Compound, System, Method, Remark, Result
the aqueous cleavage of the Si-Cl bond of Si(SiH3)3-Cl (a cluster model of silicon after a halogen's etch) by F⁻, "2 further explicit waters, etchant at 1 mol/L, associative path", r²SCAN-D4/SMD//B3LYP-D4, "this method missed its lab check; no saddle was found, so a constrained structure stands in for it; in ωB97M-V/SMD it lies below a neighboring minimum, so is no barrier from that side", "G_rel of the 1st TS (forming Si–F bond, 25 °C, zero at separated reactants) 23.6 kJ/mol"
pair of neutral Ba and Tl atoms in vacuum, "lowest-energy state found, zero impact parameter, as a function of c.m. collision energy", scalar-relativistic ωB97M-V, "not checked against measurements; lacks spin-orbit coupling, which matters here", minimum approach distance at an energy of 1 eV 2.568 Å; minimum approach distance at an energy of 3 eV 2.326 Å; minimum approach distance at an energy of 10 eV 1.983 Å; minimum approach distance at an energy of 30 eV 1.660 Å; minimum approach distance at an energy of 100 eV 1.324 Å
amorphous Ta2O5 with 4.7 OH per nm², "reaction HfCl4 → HfCl3* + Cl*, 1.27 nm² cell, gas at 10 Pa", transition-state theory on r²SCAN+rVV10, "this method missed its lab check on sticking probabilities; an unconfirmed saddle; one patch of a glass that a learned potential made; the product can fall back, so it assumes a further step that takes 1 s; the slab has a lower form; with estimated vibrations", "log10(r_net / s⁻¹) per site at 150 °C, competing reactions neglected -1.0; log10(r_net / s⁻¹) per site at 250 °C, competing reactions neglected -1.0; log10(r_net / s⁻¹) per site at 350 °C, competing reactions neglected -1.0; log10(r_net / s⁻¹) per site at 450 °C, competing reactions neglected -1.1"
"Sb-doped m-Hf₀.₅Zr₀.₅O₂ (P21/c), 18.8 cat% Sb, with 4.69% compensating O vacancies", "zero pressure, one Hf₁₃Zr₁₃Sb₆O₆₁ SQS", DFT (PBEsol), not checked against measurements, shortest axis of the pseudocubic unit cell 5.173 Å; intermediate pseudocubic lattice parameter 5.195 Å; largest of the three pseudocubic cell lengths 5.385 Å
Be-doped rock-salt MgO (2 Be replacing Mg in 16 formula units), "one quasi-random cell, (001) film at +1% biaxial strain, space group P1, pseudocubic axes a ≤ b, single domain at 0 K and fixed strain", r²SCAN+rVV10 with PBEsol's Born charges and ε∞, "this method missed its lab check; r2SCAN+rVV10 misses the rise in permittivity seen in real (Be,Mg)O films", directionally averaged static relative permittivity εr 9.99; static dielectric constant εs normal to the film plane 8.83; static dielectric constant ε0 in the a direction 10.2; b-axis static k value 11.0; static k value in the c direction 8.83
gas-phase oxidative addition Mo(CH2CHCH2)Cp(CO) + CH3OH → MoH(CH2CHCH2)(CH3O)Cp(CO), -, PW6B95-D3(BJ)//ωB97X-D3(BJ), the same calculation in ωB97M-V missed its lab check on transition metals' reaction enthalpies, heat of reaction ΔH at 298 K -50.7 kJ/mol
"TiCl₄/RuAl(110), clean surface", "not dissociated, surface concentration 1.00E14 cm-2", rev-vdW-DF2, "partly dissociated, with a bond stretched by over 18%; at best metastable, as a reacted form is lower in r2SCAN+rVV10", d_min(Ti_ads-Ru_surf) 2.14 Å
InGaZnO₄ (amorphous), "O atom (bonded to 2 In, 1 Ga and 1 Zn; 2.80 Å from the defect) at an O vacancy holding one H (charge +1; as H on metal; the missing O was bonded to 1 In, 2 Ga and 1 Zn; nearest metals Ga at 1.8 Å, Zn at 2.1 Å, In at 2.3 Å, Ga at 2.3 Å and Ga at 3.4 Å)", DFT (r2SCAN), such values missed their lab check; a learned potential made the glass, C_Q(¹⁷O) -2.15 MHz; asymmetry parameter η of the electric field gradient tensor 0.88
the reaction Al(CH3)Cl2* → Al(CH3)Cl* + Cl* on Mo(111), -, harmonic transition-state theory on r²SCAN+rVV10//rev-vdW-DF2, the same calculation in rev-vdW-DF2 missed its lab check on barriers, log10 k_fwd (s⁻¹) at 200 °C 9.6; log10 k_fwd (s⁻¹) at 300 °C 10.0; log10 k_fwd (s⁻¹) at 400 °C 10.4; log10 of the backward rate constant in site⁻¹ s⁻¹ at 300 °C and unit coverages 8.1; log10 of the reaction probability per gas-surface collision at 300 °C 0.0
β-Si₃N₄ (0001) surface without adsorbates, "Al atom (bonded to 3 Cl, and to N of the surface) of intact adsorbed AlCl3, adsorbate coverage of 0.67 per nm²", PBEsol ΔSCF on r²SCAN+rVV10 geometries, "not checked against measurements; the surface is metastable, as it has a lower form; at best metastable, as a reacted form is lower", Al 2p3/2 binding energy shift relative to Al bonded to 3 Cl in gas-phase AlCl₃ -1.34 eV
the gas-phase ion-pair formation e⁻ + SiEt → Si⁻ + C2H5⁺ + e⁻, -, ωB97M-V//ωB97X-D3(BJ), not checked against measurements, thermochemical onset at 0 K 9.55 eV
Ru(0001) surface with a 1/4 ML p(2×2) oxygen adlayer in hcp hollow sites, "surface Ru atom (bonded to 9 Ru, and to N of the adsorbate; 1.1 Å below the adsorbate-free surface's top heavy atom; one of 2 alike) beside intact adsorbed Zr(NMe2)4, adsorbate coverage of 0.99 per nm²", PBEsol ΔSCF on r²SCAN+rVV10 geometries, "its lab check passed, but had no case like this", Ru 3d5/2 XPS peak position on a Fermi-referenced binding-energy scale calibrated with one measured line 279.74 eV; ΔBE(Ru 3d5/2) vs. the substrate peak -0.25 eV
"amorphous Si₂N₂O with NH₂, OH and NH surface densities of 1.7, 3.4 and 3.4 nm⁻², respectively", "etch step (*NH)2(*O)SiF + HF(g) + H2O(g) → (*NH)2SiF2 + *OH + H2O(g) (HF breaking the Si-O back bond, with H2O as the proton's relay), before its 1.64 Å bond breaks, the reacting Si has bonded neighbors F at 1.59 Å, O at 1.64 Å and N at 1.69 and 1.71 Å, simulation cell area 1.18 nm²", transition-state theory on RPBE//r²SCAN+rVV10, "r2SCAN+rVV10 missed its lab check on barriers; a lower path may exist; its edge-sharing tetrahedra may be unusually reactive; one patch of a glass that a learned potential made; one site of one small amorphous model; the surface is metastable, as it has a lower form", log base 10 of the per-second reaction rate constant of the adsorbed species at 25 °C -25.4; log base 10 of the per-second reaction rate constant of the adsorbed species at 250 °C -9.5
gaseous Ru(CO)2(N2)⁺, cation of: dicarbonyl(dinitrogen)ruthenium, ωB97M-V//ωB97X-D3(BJ), -, multiplicity of the electronic ground state 2
clean TiN(100), "ordered monolayer of the phosphonic acid C8H19O3P (R-PO(OH)2 → RPO3H* + ½ H2, R = octyl), grafting density 3.74 molecules/nm², 1 per simulation cell", BEEF-vdW on rev-vdW-DF2 geometries, not checked against measurements, "average reaction energy per adsorbate (uncoated surface and gas as reference, negative = favourable) -3.07 eV; substrate workfunction (WF) before SAM deposition 3.15 eV"
reaction SiH3SiHSiH3* → SiH3SiH* + SiH3* on Mo/Si-terminated tetragonal MoSi2(110), -, harmonic transition-state theory on rev-vdW-DF2, this method missed its lab check on barriers, log10 of the backward rate constant in site⁻¹ s⁻¹ at 300 °C and unit coverages 9.6